Calculated properties

## peroxide O-O dimer (self-trapped holes, defect charge +2) in amorphous Ga-Zn-O (1:5 Ga:Zn), on atoms within a few Å of an O site at the VBM, initial O–Zn bond lengths 1.89, 1.90 and 1.92 Å
HSE06 (relaxed in HSE06) results
remark: a learned potential made the glass; not checked against measurements, and a related check on crystals missed; one site in one model
effective correlation energy U: -0.10 eV

## substitutional nitrogen impurity (N_O) in an amorphous oxide of In and Ga in the atomic ratio 1:1, O site originally coordinated by two Ga at 1.84 and 1.84 Å and one In at 2.18 Å
HSE06 results
remark: a learned potential made the glass; not checked against measurements, and a related check on crystals missed; a single hole may be bound too weakly; one site in one model; includes a lasting rearrangement of the glass
effective correlation energy U: -0.04 eV

## O_i in a-Ga-Zn-O (Ga:Zn = 5:1), site forming a peroxide in charge state 0, one O bonded to Ga (1.88 Å) and Zn (2.33 Å), the other to Ga (1.96 Å) and Zn (2.05 Å)
r2SCAN results
remark: a learned potential made the glass; not checked against measurements, and a related check on crystals missed; a single hole may be bound too weakly; one site in one model
effective correlation energy U: -0.69 eV

## substitutional nitrogen impurity (N_O) in an amorphous oxide of In and Zn in the atomic ratio 1:2, O site originally coordinated by two Zn at 1.95 and 1.98 Å and two In at 2.17 and 2.28 Å
HSE06 results
remark: a learned potential made the glass; not checked against measurements, and a related check on crystals missed; a single hole may be bound too weakly; one site in one model
effective correlation energy U: 0.46 eV

## O vacancy in the vicinity of the a-InGaZnO4/a-Al2O3 interface, distance to interface 1 = 5.1 Å, in a-InGaZnO4, nearest neighbors 2 × Ga, 2 × Zn
TASK results
remark: one site in one model; includes a wider rearrangement of the stack; not converged with the cell's size; a lower structure may be missing; the same calculation in HSE06 missed its lab check
effective correlation energy U (charge +1): -1.88 eV

## (O2)_i in low-density a-InGaZnO4 (ρ = 5.53 g cm⁻³), site: beside a void, form at q = 0: triplet O2, metal bonds: none on either O
r2SCAN results
remark: a learned potential made the glass; not checked against measurements, and a related check on crystals missed; one site in one model; includes a lasting rearrangement of the glass
effective correlation energy U: 0.62 eV

## interstitial C near the interface of SiO2 on the polar faces of 4H-SiC, 4.2 Å into the 4H-SiC from interface 1, the Si face, (0001), of 4H-SiC against SiO2, bonded to 1 C + 2 Si at charge +2, bonded to 1 C + 3 Si at charge -2
HISS results
remark: one site in one model; a lower state of another sort isn't counted; the same calculation in HSE06 missed its lab check
effective correlation energy U (charge +1): 0.82 eV

## Ga vacancy near the interface of Al2O3 on GaN(0001), 3.4 Å into the GaN from interface 1 (Ga-face (0001) GaN against Al2O3), site bonded to 4 N
HSE06 results
remark: one site in one model; the defect moves or rebonds away from this site; includes a wider rearrangement of the stack; this method missed its lab check
effective correlation energy U (charge 0): 0.17 eV

## interstitial O in amorphous In-Ga-Zn oxide (In:Ga:Zn = 1:3:2), at a site where it rests at charge 0 as a peroxide ion, with O bonded to Ga at 1.87 Å, Zn at 2.13 Å, In at 2.46 Å, and O bonded to In at 2.18 Å, In at 2.26 Å
r2SCAN results
remark: a learned potential made the glass; not checked against measurements, and a related check on crystals missed; a single hole may be bound too weakly; one site in one model
effective correlation energy U: -0.31 eV

## Ge dangling bond back-bonded to three Ge atoms near the GeO2/Ge(001) interface, d_int = 1.5 Å (in Ge, from interface #2)
HISS results
remark: one site in one model; the same calculation in HSE06 failed its lab check on Si and SiC
effective correlation energy U (charge 0): 0.70 eV

## interstitial molecular O2 in amorphous In-Ga-Zn-O with In:Ga:Zn of 3:1:1, average over sites adjacent to voids
DD-PBE0 results
remark: a learned potential made the glass; not checked against measurements, and a related check on crystals missed
effective correlation energy U: 0.25 eV

## Zn_Al near the a-Al2O3/a-InGaZn4O7 interface, distance to interface 1 = 5.2 Å, in a-Al2O3, O coordination number 4
HSE06 results
remark: one site in one model; this method missed its lab check
effective correlation energy U (charge 0): -0.18 eV

## peroxide O-O dimer (self-trapped holes, defect charge +2) in amorphous In-Zn-O (1:3 In:Zn), on atoms within a few Å of an O site at the VBM, initially bonded to Zn (1.93 Å), Zn (2.03 Å) and In (2.09 Å)
HISS results
remark: a learned potential made the glass; not checked against measurements, and a related check on crystals missed; a single hole may be bound too weakly; one site in one model
effective correlation energy U: -0.61 eV

## O vacancy in the vicinity of the a-In3GaZn2O8/a-Al2O3 interface, mixed Ga/In/Zn coordination (1/1/1), 2.8 Å inside a-In3GaZn2O8 from interface 2
HSE06 results
remark: one site in one model; includes a wider rearrangement of the stack; not converged with the cell's size; a lower structure may be missing; this method missed its lab check
effective correlation energy U (charge +1): -0.95 eV

## an O vacancy near the interface of amorphous HfO2 on amorphous InGa3Zn2O8, 1.7 Å into the amorphous InGa3Zn2O8 from interface 2, at a site bonded to 2 Ga + 1 In + 1 Zn
HSE06 results
remark: one site in one model; a nearby site is lower; a lower state of another sort isn't counted; includes a wider rearrangement of the stack; not converged with the cell's size; a lower structure may be missing; this method missed its lab check
effective correlation energy U (charge +1): -1.27 eV

## near-interface O vacancy in HfO2/GaN(0001), interface 1, GaN (0001) (Ga face)/amorphous HfO2, d = 2.5 Å into the HfO2, site bonded to 3 Hf atoms
r2SCAN results
remark: one site in one model; the defect moves or rebonds away from this site; a lower structure may be missing; the same calculation in HSE06 missed its lab check
effective correlation energy U (charge +1): -0.95 eV